First-principles data

AlLaO3 in Imma (+1% uniaxial strain parallel to [001]) was studied in DFT-PBEsol, where its maximum distance from La to its first-shell neighbors equals 2.958 Å and its avg. transverse strain ε_T equals -0.221 %. Within DFT-PBEsol, NaLaZr2O6 in Imm2 (+3.6% biaxial strain in the (001) plane) is found to have a maximum distance from La to its first-shell neighbors of 2.459 Å and a lattice strain perpendicular to the (001) planes of -2.765 %. La2Ru3Fe3Si4 in P2/m (-1.5% uniaxial strain along [010]) was studied in DFT-PBEsol, where its maximum distance from La to its first-shell neighbors equals 3.576 Å and its avg. transverse strain ε_T equals 0.602 %. Within DFT-PBE, TiLa2O5 in Pnma (-2% uniaxial strain parallel to [100]) is found to have a maximum distance from La to its first-shell neighbors of 2.581 Å and an avg. transverse strain ε_T of 0.658 %. Within DFT-PBE, LuYLa2O6 in Pm (-1% uniaxial strain parallel to [001]) is found to have a maximum distance from La to its first-shell neighbors of 2.751 Å and an avg. transverse strain ε_T of 0.650 %. Zn2La in Imma (+0.8% isotropic strain within the (001) plane) was studied in DFT-r2SCAN, where its maximum distance from La to its first-shell neighbors equals 3.904 Å and its lattice strain perpendicular to the (001) planes equals -1.119 %. Within DFT-PBEsol, RbLaCuO3 in Imm2 (at 8 GPa) is found to have a maximum distance from La to its first-shell neighbors of 2.652 Å and a dilatation ΔV/V of -6.762 %.